DFT results

Sc5Pt4Sn in P4/mmm | PET-OMat-S (machine-learned potential) | formation energy from the elements: -1.08 eV/atom